Computed values

With PBE0@PBE, we obtain for HInO₂(100) surface [Pmn2₁, No. 31] (6.7 Å film) an electron affinity (EA) of 4.3 eV. With r2SCAN, we obtain for PbSbS₂Br(100) surface [C2/m, No. 12] (20.5 Å film) an electron affinity (EA) of 4.3 eV. Calculations on a 2D slab of In₆Se₅S [Cm, No. 8] (2 layers) with r2SCAN (remark: doubtful) yield an electron affinity (EA) of 4.5 eV. With r2SCAN, we obtain for the (11-20) surface of wurtzite HgSe [P63mc] (8.9 Å film) an electron affinity (EA) of 4.6 eV.